Within DFT-LDA, orthorhombic Bi₂O₂BrCl (Imma) (remark: doubtful: it includes the strain energy of another functional's geometry) is found to have a ΔH_mix relative to BiOBr (P4/nmm) and BiOCl (P4/nmm) of 5.272 meV/atom.